Computed values

We ran r2SCAN+rVV10 on tetragonal Mg2LiSc3In2 in P-4m2, #115 and found that its calculated VBM–CBM gap is 0.0 eV.